DFT results

Crystal	Space group	Theory	Vzz at the Ti nucleus [×10²¹ V/m²]	Titanium electric field gradient (EFG) asymmetry parameter	Size of the Ti NMR quadrupolar coupling CQ [MHz]	Highest zero-field quadrupole resonance frequency of the Ti nuclei [MHz]
Ag2Ti2P2S11	Pnma	r2SCAN+rVV10	1.04	0.77	6.20	1.24